Q: What does r²SCAN give for B substituting for C (site 1 of 2) in Si4C3Ge (Amm2) (8.33% B)?
A: The unit-cell edge length a is 3.201 Å, the b-axis lattice constant is 6.699 Å, the c lattice constant is 9.523 Å, the mean dopant-site bond length (CN = 4) is 2.005 Å and the lattice volume change on a per-atom basis is 1.258 %.

Q: What does PBE+D3(BJ) give for a substitutional Pb impurity at the In site in InSbTe3 (No. 2) (1 in 6)?
A: The unit-cell edge length a is 4.260 Å, the b-axis lattice constant is 7.395 Å, the c lattice constant is 10.13 Å, the mean dopant-site bond length (CN = 6) is 3.167 Å and the lattice volume change on a per-atom basis is 0.720 %.

Q: What does GGA-PBE give for a substitutional Se impurity at the S site (next to 4 W and 2 Zr) in ZrWS2 (No. 25) (12.5% Se)?
A: The unit-cell edge length a is 3.342 Å, the b-axis lattice constant is 3.400 Å, the c lattice constant is 5.763 Å, the mean dopant-site bond length (CN = 6) is 2.681 Å and the lattice volume change on a per-atom basis is 1.976 %.

In the lab, PbSnO3 (phase not stated) shows a density of 8.1 g/cm³.
Q: What does GGA-PBEsol give for PbSnO3 (No. 161)?
A: The unit-cell edge length a is 5.775 Å, the c lattice constant is 14.09 Å, the density is 9.157 g/cc, the ⟨dNN⟩ is 2.148 Å and the average distance between Sn and its 6 nearest neighbours is 2.071 Å.

Q: What does GGA-PBEsol give for ordered Si0.5Ge0.5 (No. 156)?
A: The unit-cell edge length a is 3.929 Å, the c lattice constant is 9.626 Å, the density is 3.899 g/cc, the ⟨dNN⟩ is 2.397 Å and the minimum pair distance r_min (H atoms omitted) is 2.387 Å.

Q: What does GGA-PBEsol give for In3Sn (No. 8)?
A: The unit-cell edge length a is 8.363 Å, the b-axis lattice constant is 5.556 Å, the c lattice constant is 4.953 Å, the density is 6.684 g/cc, the ⟨dNN⟩ is 2.853 Å and the angle between the a and c axes of the conventional cell is 90.24 deg.

Q: What does GGA-PBEsol give for a substitutional vanadium impurity at the Zr site (site 5 of 6) in ordered Zr3Co2Ge0.5Si2.5 (No. 8) (16.7% V)?
A: The unit-cell edge length a is 9.867 Å, the b-axis lattice constant is 3.824 Å, the c lattice constant is 12.59 Å, the mean dopant-site bond length (CN = 15) is 2.972 Å and the lattice volume change on a per-atom basis is -3.084 %.

Task: estimate the GGA-PBE result for a substitutional Ti impurity at the Sc site (site 2 of 2) in Sc4In3N7 (No. 166) (25% Ti).
Answer: unit-cell edge length a 3.222 Å, c lattice constant 55.28 Å, mean dopant-site bond length (CN = 6) 2.203 Å and lattice volume change on a per-atom basis -2.774 %

Q: What does GGA-PBE give for a substitutional Sn impurity at the Sb site (next to 2 Se and 4 Te) in a sheet of ScBiSb2Se3Te3 (1 in 4)?
A: The unit-cell edge length a is 4.147 Å, the b-axis lattice constant is 7.292 Å, the out-of-plane distance between the outermost atoms is 7.250 Å, the mean dopant-site bond length (CN = 6) is 3.033 Å and the per-atom area change ΔA/A0 is 0.068 %.

Q: What does PBE+D3(BJ) give for 2H-WSSe (No. 186)?
A: The unit-cell edge length a is 3.214 Å, the c lattice constant is 12.42 Å, the density is 8.814 g/cc, the ⟨dNN⟩ is 2.451 Å and the average layer-to-layer distance is 6.212 Å.

When IrAl (Pm-3m) is measured, a = 2.983 Å (CsCl type) and the density is 13.709 g/cm³ (X-ray).
Task: estimate the GGA-PBEsol result for B2 IrAl.
Answer: unit-cell edge length a 2.993 Å, density 13.57 g/cc, ⟨dNN⟩ 2.592 Å and min. internuclear distance 2.592 Å

Q: What does GGA-PBEsol give for a substitutional Y impurity at the Ca site in anhydrite (CaSO4) (16.7% Y)?
A: The unit-cell edge length a is 7.013 Å, the b-axis lattice constant is 6.183 Å, the c lattice constant is 7.024 Å, the mean dopant-site bond length (CN = 8) is 2.447 Å and the lattice volume change on a per-atom basis is 0.566 %.